Ti4Nb5 [P-3m1] by SG4 -> volume 17.0 Å³/atom
CsLiIrCl6 [P312] by DFT (LDA) -> magnetic moment 0.10 μB/atom
NiCr2S4 [Fd-3m] by DFT-PBEsol (remark: doubtful) -> density 4.445 g/cm³, mean distance to the nearest neighbour 2.202 Å, lattice constant a 9.545 Å, mean distance from the Cr site to its 6 nearest neighbours 2.341 Å
Ag2CdSnS2Se2 [Aem2] by DFT-HSE06 -> computed band gap 0.00 eV
Co2PtMn [Pmmm] by DFT (LDA) (remark: not the ground state; doubtful; without LO-TO splitting) -> highest zone-center phonon 295 cm-1
ordered Ta0.5Nb0.5C [C2/m] by DFT-r2SCAN -> density 9.421 g/cm³, mean distance to the nearest neighbour 2.130 Å, lattice constant a 10.93 Å, lattice constant b 3.696 Å, lattice constant c 6.419 Å, β of the conventional cell 125.9 °
MgAl2P2 [P63/mmc] by DFT-PBEsol -> bulk modulus 75 GPa
ZrS [P4/nmm], +2% uniaxial deformation along [100] by LAK -> density of states within about 0.2 eV of the Fermi level 0.619 states/eV per atom, mean Fermi velocity 4.757 10⁵ m/s